Computed values

thermal ALD of CuAl on Al/Cu-terminated η2-CuAl(001) (axes b < c < a) from Cu(hfac)(cod), then Al(C2H5)3, doses: 10 Pa for 2 s then 100 Pa for 10 s, with 5 s purges, cod: 1,5-cyclooctadiene, hfac: hexafluoroacetylacetonate by a mean-field microkinetic model on rev-vdW-DF2 (worse than guessing on published processes) (remark: this model missed its lab check; the precursor already loosens a ligand as it lands; the model has no sink for the precursor's carbon, so any that stays limits growth; saturation is unsure, as dense layers rebuild the surface; no growth of CuAl, with solid Al2O3 favoured; that may be false, as this functional puts deposition too far uphill; the co-reactant alone keeps depositing its own metal) -> net areal density of Al atoms added per cycle at 200 °C 0.00 atoms/nm², net areal density of Cu atoms added per cycle at 200 °C 0.00 atoms/nm², net areal density of Al atoms added per cycle at 300 °C 0.00 atoms/nm², net areal density of Cu atoms added per cycle at 300 °C 0.00 atoms/nm²
clean Ir(111) surface, band of the antisymmetric deformation of CH3 bonded to Ir (2 modes per cell) at the reacting site before the step Me* → CH2* + H* (earlier: Me is adsorbed alone), slab model with a cell area of 1.0 nm² by rev-vdW-DF2 (remark: not checked against measurements) -> IR band intensity per simulation cell (electric field along the surface normal) 0.0 km/mol
reaction Hf(NH3)Cp2Cl2* → Hf(NH2)Cp2Cl2* + H* on Hf/N-terminated HfN(100) by optB88-vdW//rev-vdW-DF2 (remark: the same calculation in rev-vdW-DF2 missed its lab check; the barrier may be far too high, as the path may not begin at the reactant's lowest pose; only an estimate, as no saddle converged) -> activation energy (E_a) relative to the adsorbed reactant state 0.56 eV
monoclinic HfO2, complex of hafnium-site silicon and hafnium-site niobium (SiHf–NbHf), spin-polarized, total moment 1 μB at charge state -2 and 2 μB at charge state -3 by HISS (remark: may be a broken-symmetry spin state; the pair isn't bound at some charges; such values missed their lab check) -> vertical electron photoionization energy of the defect in charge state -3 1.81 eV
NH2/H-terminated Si(100)-(2×1) (one of each per dimer, all NH2 on the same side of the dimer row), band of the rock of CH3 bonded to Si (the 3rd highest in wavenumber of 3 such; one mode per cell) at the reacting site after the step N-H* + SiMe3(NMe2) → N-SiMe3* + HNMe2, slab model with a cell area of 1.2 nm² by DFT-PBEsol (remark: not checked against measurements; the product may have lower forms) -> IR band intensity per simulation cell (electric field along the surface normal) 0.0 km/mol
vacancy on the Si site near the interface of the HfO2/SiO2 layers on Si(110), 6.5 Å into the Si from interface 4, the lower (110) face of Si against SiO2, at a site bonded to 4 Si by DFT-HSE06 (remark: one site in one model) -> net magnetic moment (spin only) in charge state 0 0.00 μ_B, shortest Si-Si distance across the vacancy in charge state 0 2.82 Å
hydroxylated hexagonal La2O3(0001), with 10.0 OH per nm², O atom (in CH4AlO; bonded to H and Al, and to La of the surface; accepting 2 H bonds from O) of the adsorbed product of the step O-AlMe2* + H2O → O-AlMe(OH)* + CH4 (earlier: AlMe3 monomer binds at O-H and loses Me as CH4), coverage 0.83 per nm² by PBEsol ΔSCF on r2SCAN+rVV10 geometries (remark: its lab check passed, but had no case like this; one of several forms of this termination; the surface is metastable, as it has a lower form; the product may have lower forms; a little less sure, as it converged slowly) -> O 1s BE (vs. E_vac of the adsorbate-free surface, one-point calibration to experiment) 535.91 eV
rutile GeO2 [No. 136], complex of a vacant oxygen site and oxygen-site fluorine (VO–FO), charge 0, spin 1/2, about C2v symmetry, nucleus: O with 3 Ge at 1.85 to 1.87 Å, 1.87 Å from the atom with the most spin, mean of 2 alike by DFT-HSE06 -> ¹⁷O principal hyperfine coupling constant (smallest in magnitude) -47.9 MHz, ¹⁷O principal hyperfine coupling constant (middle by magnitude) -48.1 MHz, principal component of A(¹⁷O) with the largest absolute value -73.4 MHz, core-polarisation term of the isotropic ¹⁷O HFCC 6.02 MHz
non-crystalline In-Ga oxide of metal composition In:Ga = 2:1, O atom (bonded to 4 In; 3.26 Å from the defect) at interstitial H (charge -1; as H on metal; nearest metals In at 1.8 Å, In at 1.9 Å, In at 2.9 Å, In at 3.0 Å and Ga at 3.7 Å) by HSE06 on r2SCAN geometries (remark: such values missed their lab check; a learned potential made the glass; usually not the lowest form at this charge) -> oxygen-17 quadrupolar coupling C_Q 3.63 MHz
non-crystalline Ga-Zn oxide of metal composition Ga:Zn = 5:1, Ga atom (bonded to 5 O; 2.03 Å from the defect) at an O vacancy holding one H (charge +1; as H on metal; the missing O was bonded to 3 Ga; nearest metals Ga at 1.8 Å, Ga at 1.8 Å, Ga at 2.0 Å, Zn at 2.9 Å and Ga at 3.0 Å) by DFT-r2SCAN (remark: such values missed their lab check; a learned potential made the glass) -> ⁷¹Ga QCC (C_Q) -14.9 MHz, electric field gradient asymmetry parameter 0.51
phosphorus–oxygen bond rupture in a cluster model of P2O5–SiO2 glass, PO(OH)2-OSi(OH)3, on reaction with HF in aqueous media, with 3 extra explicit water molecules and 1 M etchant, via an associative route by r2SCAN-D4/SMD//B3LYP-D4 (remark: this method missed its lab check) -> relative Gibbs energy of the pre-reactive complex (25 °C, separated reactants as zero) -22.3 kJ/mol
pseudomorphic Si0.5Ge0.5/Si(001), Ge atom (bonded to 2 Si at 2.39 to 2.62 Å and 2 Ge at 2.45 to 2.51 Å; 3.5 Å from the defect's centre; 2.4 Å into the Si0.5Ge0.5 from the interface) at a Ge vacancy (charge -2; 4.9 Å into the Si0.5Ge0.5 from the interface) in a stack by HSE06 ΔSCF (remark: atoms' shifts narrowly missed their lab check; one small model of the interface) -> E_B(Ge 2p) − ⟨E_B⟩(Ge 2p inside defect-free Si0.5Ge0.5) -0.84 eV
wurtzite-type AlN with calcium substituted on 8.33% and tin on 8.33% of the cation sites, cell and ions relaxed to zero stress, single Al40Ca4Sn4N48 SQS cell by HSE06 on r2SCAN+rVV10 geometries (remark: this method missed its lab check) -> calculated band-gap energy (counting any defect levels) 3.32 eV
In-Ga-Zn oxide (amorphous, 2:1:3 metal atomic ratio), O atom (bonded to 2 In and 2 Zn; 3.46 Å from the defect) at an O vacancy holding one H (charge -1; as H on metal; the missing O was bonded to 2 In and 2 Zn; nearest metals Zn at 1.7 Å, In at 1.8 Å, Zn at 2.0 Å, In at 2.4 Å and In at 3.5 Å) by HSE06 on r2SCAN geometries (remark: such values missed their lab check; a learned potential made the glass; it may ionize in a larger cell; metals trap two of the electrons, and in HSE06 such forms are almost never as stable as charge +1) -> oxygen-17 quadrupolar coupling C_Q -0.94 MHz
cubic Mo [No. 229], random distribution of In on the Mo sublattice, 3.0 for every 100 atomic sites of the perfect crystal by DFT-PBEsol -> crystallographic density D_x 10.4 g/cm3, volume change relative to the perfect crystal with the same number of lattice sites (uncertainty at least 0.5 percentage points) 0.8 %
[CH3][N]1[Si]2[N]([CH3])[C]12[CH3]* → cyclo[C(CH3)(NCH3)N(CH3)Si]* step at the Co(0001) surface by RPBE//rev-vdW-DF2 (remark: not checked against measurements) -> reaction energy E_rxn, non-interacting separate adsorbates 1.65 eV
transition state in the aqueous cleavage of the Si-H bond of Si(OH)-H on an edge of a ten-atom cage cut from silicon and capped with H, as on a (100) face (a cluster model of silicon) by HF2⁻ with NH4⁺, 3 further explicit waters, etchant at 1 mol/L, its parts already together, direct path with no adduct; at this point: Si-F forms, Si-H breaks and 2 H transfers by B3LYP-D4/C-PCM -> Si–H distance to the leaving group 1.867 Å, magnitude of the imaginary vibrational frequency 834 cm-1, length of the forming Si–F bond 1.695 Å, angle between the forming bond and the leaving-group bond 81 deg
non-crystalline In-Zn oxide of metal composition In:Zn = 1:5, O atom (bonded to 1 In and 2 Zn; to 1 In and 3 Zn without the defect; 3.52 Å from the defect) at an O vacancy (charge +2; the missing O was bonded to 1 In and 3 Zn; nearest metals Zn at 2.2 Å, In at 2.3 Å, Zn at 2.3 Å, Zn at 2.5 Å and Zn at 3.3 Å) by DFT-r2SCAN (remark: such values missed their lab check; a learned potential made the glass) -> oxygen-17 quadrupolar coupling C_Q -5.64 MHz, electric field gradient asymmetry parameter 0.55
initially unpassivated 4H-SiC(11-20) with 29.8 nm⁻² adsorbed H, reaction 1/2 H2(g) → H(surface), in-plane supercell area: 1.07 nm2 by rev-vdW-DF2//r2SCAN+rVV10 (remark: r2SCAN+rVV10 missed its lab check on metals; a rebuilt layer, which a real surface needn't reach) -> mean differential reaction energy over the range from zero to this coverage -0.60 eV, interval-averaged reaction energy (coverage from 22.4/nm² to the current coverage) -0.09 eV
gaseous ZnMe(CH2Ph), name: (benzyl)(methyl)zinc by binary-encounter-Bethe (BEB) theory on G0W0 levels//ωB97X-D3(BJ) (remark: not checked against measurements) -> electron-impact ionization rate constant (Maxwellian EEDF, T_e = 2 eV) 9.5e-16 m³/s, electron-impact ionization rate constant (Maxwellian EEDF, T_e = 3 eV) 6.3e-15 m³/s, electron-impact ionization rate constant (Maxwellian EEDF, T_e = 5 eV) 3.6e-14 m³/s, electron-impact ionization rate constant (Maxwellian EEDF, T_e = 10 eV) 1.7e-13 m³/s
amorphous InGaZnO4 with 6.9 OH per nm², C atom (in C5H14NOSn; bonded to 3 H and C; one of 2 alike) of the adsorbed product of the step O-Sn(iPr)(NMe2)2* + H2O → O-Sn(iPr)(NMe2)(OH)* + HNMe2 (earlier: Sn(iPr)(NMe2)3 binds at O-H and loses NMe2 as HNMe2), coverage 0.86 per nm² by r2SCAN on r2SCAN+rVV10 geometries (remark: one small patch, and a learned potential made the glass; the surface is metastable, as it has a lower form; the product may have lower forms) -> ground-state Bader charge of C -0.01 e, Bader charge of C with the core hole (hole charge included) -1.08 e, increase in the adsorbate's Bader electron population with the core hole (an overestimate of the charge transfer) 0.13
Al(C2H5)3 adsorbed on the Al/Ni-terminated (110) surface of NiAl precovered with 1.2 iPr-amd per nm², 1.64 nm² cell, iPr-amd: N,N'-diisopropylacetamidinate by rev-vdW-DF2 (remark: this method missed its lab check on clean surfaces; the layer rearranges into a higher form than its reference, and a lower one may exist; the clean surface's cell may differ in width) -> adsorption energy difference from the bare surface (positive if weaker) 0.49 eV
non-crystalline In-Zn oxide of metal composition In:Zn = 2:1, O atom (bonded to 2 In and 2 Zn; 2.72 Å from the defect) at an O vacancy holding two H (charge +2; as one H on metal and a hydroxyl; the missing O was bonded to 4 In; nearest metals In at 1.9 Å, In at 2.4 Å, In at 2.5 Å, In at 2.9 Å and Zn at 3.5 Å) by HSE06 on r2SCAN geometries (remark: such values missed their lab check; a learned potential made the glass) -> oxygen-17 quadrupolar coupling C_Q 4.14 MHz
amorphous SiO2 with 2.1 OSiMe3 and 2.1 OH per nm², surface Si atom (bonded to O and 2 C, and to O of the adsorbate; 1.5 Å below the adsorbate-free surface's top heavy atom) beside reacted acetone (turned into C4H9O (with CH3 from the slab, on Si)), coverage 0.69 per nm² by PBEsol ΔSCF on r2SCAN+rVV10 geometries (remark: its lab check passed, but had no case like this; one small patch, and a learned potential made the glass; the surface is metastable, as it has a lower form; other products may be lower) -> Si 2p3/2 BE (vs. E_vac of the adsorbate-free surface, one-point calibration to experiment) 106.06 eV, Si 2p3/2 CLS relative to the substrate component -2.07 eV
clean GaN(10-10) surface, surface N atom (bonded to 3 Ga, and to C of the adsorbate; level with the adsorbate-free surface's top heavy atom) beside reacted W(CO)6 (split into C6O5W (on Ga and N) and O (on Ga)), at a coverage of 1.01/nm² by r2SCAN+rVV10 (remark: other products may be lower) -> shortest N–Ga bond 1.95 Å, maximum N–Ga bond length 2.02 Å, distance from surface N to the bonded C atom of the adsorbate 1.41 Å
non-crystalline In-Ga oxide of metal composition In:Ga = 1:2, In atom (with a share of the trapped electrons; neighbours O at 2.15, 2.21, 2.26, 2.41 and 2.58 Å; nearest metal Ga at 2.79 Å; 1.75 Å from the defect) at an O vacancy (charge 0; the missing O was bonded to 2 In and 1 Ga; nearest metals Ga at 1.5 Å, In at 1.8 Å, In at 2.3 Å, Ga at 3.4 Å and Ga at 3.4 Å) by LAK ΔSCF on r2SCAN geometries (remark: not checked against measurements; a learned potential made the glass) -> In 3d core-level binding energy shift relative to the In average in the defect-free film -0.05 eV
copper substituted for nickel at the coincidence-site-lattice (CSL) interface of NiAl(110) and Ru(0001), 0.93 nm² of interface per solute atom, supercell with 8:15 surface cells, rotation angle 30°, in-plane strains in Ru of -0.2% and -2.2% by RPBE (remark: the same calculation in r2SCAN missed its lab check; an idealized interface, with no sites tried inside the Ru; the conductor would break within itself first) -> Rice-Wang change in cleavage work per impurity atom (negative when embrittling), impurity left on the Ru side of the cleaved interface 1.04 eV
h-BN [P63/mmc], Si on B's site next to a vacancy of N, at the measured lattice, charge +1, spin 1/2, about C2 symmetry, nucleus: B with 2 N at 1.41 to 1.42 Å, with the most spin, mean of 2 alike by r2SCAN on HSE06 geometries (remark: the sign means little, as η is near 1) -> e²qQ/h for ¹¹B 3.36 MHz
HF-mediated Ge–F bond scission of [GeF4-F]⁻ by water in aqueous medium, with 3 extra explicit water molecules and 1 M etchant, via an associative route by ωB97M-V/SMD//B3LYP-D4 (remark: this method missed its lab check; the change with temperature is unreliable) -> ΔG‡(80 °C, largest rise from reactants or any earlier minimum, incl. off-path) 74.2 kJ/mol, log10 k (Eyring, per bond, k in s⁻¹, 80 °C, 1 M etchant) 1.9
Hf(NMe2)4 adsorbed on hydroxylated monoclinic ZrO2(-111), with 2.3 terminal OH, 2.3 bridging OH and 2.3 H2O per nm², undissociated, 0.75 molecules/nm² by RPBE-D3//r2SCAN+rVV10 (remark: not checked against measurements; partly dissociated, with a bond stretched by over 18%; at best metastable, as a reacted form is lower in r2SCAN+rVV10; a bond of the surface opens) -> ΔE_ads (negative means binding) -1.12 eV
pristine NiSi(010) in the Pnma setting with b as the smallest lattice parameter, surface Si atom (bonded to 4 Ni and Si, and to N of the adsorbate; 0.1 Å above the adsorbate-free surface's top heavy atom; one of 2 alike) beside intact adsorbed Hf(NMe2)4, at a coverage of 0.44/nm² by r2SCAN on r2SCAN+rVV10 geometries (remark: the thin slab distorts; the surface is metastable, as it has a lower form; partly dissociated, with a bond stretched by over 18%) -> ground-state Bader charge of Si 0.85 e, Bader charge of Si with the core hole (hole charge included) 0.11 e
cubic Ga3AlP4 [No. 215], aluminum-site nickel (NiAl), atomically ordered alloy by r2SCAN with HSE06 band edges (remark: such peaks were too low in GaN; this method missed its lab check on levels) -> vertical emission energy for radiative electron capture by the 0 state 1.19 eV